## Cr2Ru3Al(01-14) in P-3m1, #164
r2SCAN results
work function Φ: 4.33 eV

## Ca4AuSb3 in Fdd2, #43
r2SCAN results
average volume per atom: 32.6 Å^3/atom

## CoAlO3 in R3c, #161, non-spin-polarized
r2SCAN+U results
ρ: 5.23 g/cm3

## Cd4Nb2O9 in P3c1, #158
r2SCAN results
magnetic moment: 0.00 μB/atom

## LiBaAs in P-6m2, #187
HSEsol results
theoretical bandgap energy: 1.13 eV

## La2SbO5 in P-1, #2
r2SCAN+rVV10 results
magnetic moment: 0.00 μB/atom

## Zr3MoN6 in P21/m
PET-MAD, harmonic, on a structure that the potential relaxed and DFT didn't results
MLIP-predicted lowest ω_opt(Γ) (< 0 if imaginary): -69 cm⁻¹
ML-potential frequency of the top Gamma-point phonon excluding the LO shift: 928 cm⁻¹
lowest phonon frequency at cell-doubling wavevectors from a machine-learning potential (negative if imaginary): -53 cm⁻¹
largest imaginary phonon frequency from a machine-learning potential (given as negative, 0 if none): -69 cm⁻¹
phonon ω_max (MLIP): 942 cm⁻¹

## Fe6O11H4 in C2, #5
r2SCAN+U+rVV10 results
E_form: -1.50 eV atom⁻¹

## Lu3MgZrN5 in Cm, #8
r2SCAN results
average volume per atom: 12.6 Å^3/atom

## Mn2PdAu in I4/mmm
r2SCAN results
largest local moment: 4.15 Bohr magnetons
μ_0M: 0.00 T
absolute value of the spin polarization at E_F: 0.00 %
FM stabilisation energy against the most favourable competing order: -106 meV per magnetic atom

## NiGaO3 in P-1, #2
r2SCAN+U results
average volume per atom: 10.1 Å^3/atom

## ScZrF7 in P2_1, #4
r2SCAN+rVV10 results
ρ: 3.78 g/cm3
energy of cohesion: 5.99 eV atom⁻¹